Calculated properties

We ran transition-state theory on r2SCAN+rVV10 (no better than guessing on published processes) on the initial uptake of tricarbonyl(trimethylenemethane)ruthenium after the inhibitor butanethiol (100 Pa; a layer with a one-molecule gap in each cell wherever it stays) on (100) face of Cu2O with 5.6 bridging OH groups per square nanometer, as a model of natively oxidized copper, against amorphous SiO2 with 4.1 OH groups per square nanometer (at 10 Pa precursor) (remark: this method missed its lab check on sticking probabilities; first steps on ideal surfaces, not a film's selectivity; one patch of a glass that a learned potential made; the limits are for a further step that takes 1 s or no time; the reference surface relaxed to a lower form; the slab has a lower form; this approach missed its lab check on selectivity; uptake on oxidised Cu may be too low) and found that its lower limit of log10 of the uptake rate on oxidised Cu over that on SiO2 (250 °C) is -29.9, its lower limit of log10 of the uptake rate on oxidised Cu over that on SiO2 (350 °C) is -25.1, its upper limit of log10 of the uptake rate on oxidised Cu over that on SiO2 (250 °C) is -28.4 and its upper limit of log10 of the uptake rate on oxidised Cu over that on SiO2 (350 °C) is -21.8.